Computed values

Formula & Space group & Method & ε″ (interband, 3 eV) & ε″ (interband, 5 eV) \\
\hline
Sc5Mg4Hf & P4/mmm & DFT (r2SCAN) & 9.3 & 6.4 \\